Formula; Theory; Remark; Trap level Et − Ev (-/0) [eV]; Trap depth Ec − Et (-/0) [eV]; Vacuum-aligned ε(0/-1) [eV]
Nb_W+F_S complex, two substituents on neighbouring sites, in isolated free-standing monolayer 2H-WS₂; rev-vdW-DF2; such values missed their lab check; 1.93; -0.07; -4.00